According to WC, rock-salt hafnium nitride (uniaxial [111] strain of +2.4%) has a DOS near EF (about ±0.2 eV) of 0.304 states/eV per atom, a mean Fermi velocity ⟨vF⟩ of 10.57 10⁵ m/s, a strain energy per atom of 6.455 meV per atom and an applied uniaxial stress (σ > 0 for tension) of 7.644 GPa.